DFT results

crystal & case & functional & remark & isotropic ¹¹⁵In HFCC [MHz] & smallest-magnitude principal value of the ¹¹⁵In hyperfine tensor [MHz] & ¹¹⁵In hyperfine interaction along the principal axis of second-strongest coupling [MHz] & ¹¹⁵In HFCC (largest-magnitude principal component) [MHz] \\
\hline
amorphous InGaZnO4 & In atom (neighbours O at 2.08, 2.09, 2.13, 2.26 and 2.27 Å; nearest metal Zn at 3.10 Å; 2.35 Å from the defect) at an O vacancy (charge +1; the missing O was bonded to 3 In and 1 Zn; nearest metals In at 2.1 Å, In at 2.3 Å, In at 2.4 Å, Zn at 2.4 Å and Zn at 3.0 Å) & HSE06 on r2SCAN geometries & not checked against measurements; a learned potential made the glass; it may ionize in a larger cell; this method's Ga and In couplings were 30 to 70% too small in two measured radicals; the isotropic part lacks core polarization; this form is never the stable one in HSE06 & 367 & 360 & 362 & 379 \\